First-principles data

K2PbVCl6 (space group P-1) by r²SCAN+U+rVV10 shifted to the HSE06 gap -> static index of refraction (electronic only) 1.81, ε∞ 3.28, n(589 nm) 1.85, static electronic birefringence 0.027, optical birefringence at 589 nm 0.028, Abbe number 25
monoclinic C2H6ClNO4S2 (space group P21/c, no. 14) by r²SCAN+rVV10 shifted to the HSE06 gap -> static index of refraction (electronic only) 1.66, ε∞ 2.74, n(589 nm) 1.67, static electronic birefringence 0.139, optical birefringence at 589 nm 0.148, Abbe number 55